DFT results

NbMoSeTe3 (P-6m2), -2.25% uniaxial strain along [1-100], other dimensions held by LAK -> density of states N(E) averaged over approximately EF ± 0.4 eV 0.549 states/eV per atom
AgFe2GaTe4 (P1) by BEEF-vdW (remark: not the ground state) -> density of states N(E) averaged over approximately EF ± 0.4 eV 0.853 states/eV per atom, degree of spin polarisation around EF -47.05 %, maximum atom-resolved spin moment 2.876 μ_B
Ge6Si5C3 (Cm) by AM05 -> density of states N(E) averaged over approximately EF ± 0.4 eV 0.069 states/eV per atom
SnMo3Se2Te6 (P3m1) by rev-vdW-DF2 -> density of states N(E) averaged over approximately EF ± 0.4 eV 0.260 states/eV per atom
UPt2In (I4/mmm), +3% biaxial strain in the (001) plane, other dimensions held by OFR2 (remark: doubtful: the run may have ended in a false, metastable or unconverged electronic or spin state) -> density of states N(E) averaged over approximately EF ± 0.4 eV 1.222 states/eV per atom, maximum atom-resolved spin moment 1.957 μ_B
VSn4 (I-42m) by DFT-PBEsol -> density of states N(E) averaged over approximately EF ± 0.4 eV 0.617 states/eV per atom
OsSb6O12 (R-3) by optPBE-vdW -> density of states N(E) averaged over approximately EF ± 0.4 eV 0.337 states/eV per atom
GaB2As3 (P63mc), -1% biaxial strain in the (0001) plane by DFT-PBEsol -> density of states N(E) averaged over approximately EF ± 0.4 eV 0.124 states/eV per atom, E_strain 2.580 meV/atom, average in-plane stress (tensile positive) -2.517 GPa